First-principles data

Within a mean-field microkinetic model on RPBE//rev-vdW-DF2 (worse than guessing on published processes), thermal ALD of Mo on Mo(110) from Mo(CH2CHCH2)Cp(CO)2, then chd (doses: 10 Pa for 2 s then 100 Pa for 10 s, with 5 s purges, chd: 1,3-cyclohexadiene) (remark: this model missed its lab check; the precursor already loosens a ligand as it lands; the model has no sink for the precursor's carbon, so any that stays limits growth; no growth of Mo, with solid C favoured; that may be false, as this functional puts deposition too far uphill) is found to have a net growth per cycle of molybdenum at a deposition temperature of 100 °C of 0.00 atoms/nm², a net growth per cycle of molybdenum at a deposition temperature of 200 °C of 0.00 atoms/nm², a net growth per cycle of molybdenum at a deposition temperature of 300 °C of 0.00 atoms/nm² and a net growth per cycle of molybdenum at a deposition temperature of 400 °C of 0.00 atoms/nm².
the Mo3Si film grown by thermal ALD from successive Mo(CO)6, SiH4 and H2 exposures, in that order, on Si-terminated Mo3Si(110) (doses: 10 Pa for 2 s then 100 Pa for 10 s then 100 Pa for 10 s, with 5 s purges) was studied in a mean-field microkinetic model on r²SCAN+rVV10//rev-vdW-DF2 (worse than guessing on published processes) (remark: this model missed its lab check; growth from the precursor alone may be false; the model has no sink for the precursor's carbon, so any that stays limits growth; no growth of Mo3Si; that may be false, as this functional puts deposition too far uphill), where its net growth per cycle of molybdenum at a deposition temperature of 400 °C equals 0.025 atoms/nm² and its net growth per cycle of silicon at a deposition temperature of 400 °C equals 0.051 atoms/nm².
Within a mean-field microkinetic model on r²SCAN+rVV10//rev-vdW-DF2 (worse than guessing on published processes), thermal ALD of MoSi2 on Si-terminated tetragonal MoSi2(112) using MoO2Br2 and then SiH3CH3 (doses: 10 Pa for 2 s then 100 Pa for 10 s, with 5 s purges) (remark: this model missed its lab check; some by-products' volatility is assumed; saturation is unsure, as dense layers rebuild the surface; no growth of MoSi2, with solid SiO2 favoured; that may be false, as this functional puts deposition too far uphill) is found to have a net growth per cycle of molybdenum at a deposition temperature of 400 °C of 0.00 atoms/nm² and a net growth per cycle of silicon at a deposition temperature of 400 °C of 0.00 atoms/nm².